| crystal | space group | functional | remark | energy of mixing ΔE_mix (reference states: LiLuTe2 and AgLuTe2, both in space group P-3m1) [meV/atom] |
|---|---|---|---|---|
| monoclinic LiAgLu2Te4 | P2/m | SCAN | doubtful: it includes the strain energy of another functional's geometry | 1.564 |